First-principles data

According to DFT (PBEsol), a monoclinic AlCu(010) slab [P2₁/m, No. 11] (thickness t = 6.0 Å) has a mean density of states in a window of roughly ±0.2 eV centred on EF of 0.415 states/eV per atom.

According to optB88-vdW, a tetragonal Ir₂NiO₆(101) slab [P4₂/mnm, No. 136] (thickness t = 8.0 Å) has a vacuum work function of 6.13 eV.

At the r²SCAN+rVV10 level, monoclinic Pd₂SeS₃ [P2₁, No. 4] shows a mean density of states in a window of roughly ±0.4 eV centred on EF of 0.188 states/eV per atom.

According to r²SCAN+D3(BJ), a neutral vacancy on the S sublattice (V_S) (site 3 of 4) in orthorhombic TaNb₂WS₈ [Imm2, No. 44] (supercell size: 24 atoms) has a mean density of states in a window of roughly ±0.4 eV centred on EF of 0.391 states/eV per atom.